Simulation summary

L12 VRh₃, structure optimized with r2SCAN; HSE06 + Boltzmann transport with a constant mean free path (remark: the same calculation in r2SCAN missed its lab check); weak-field ordinary Hall coefficient at 295 K: 0.693 ×10⁻¹⁰ m³/C